DFT results

| crystal | symmetry | method | result |
|---|---|---|---|
| KCuO | I4/mmm | HSE06 | calculated band gap 2.84 eV |
| CuAlSnS$_{4}$ | I-4 | r²SCAN | electronic permittivity by r2SCAN 6.42 |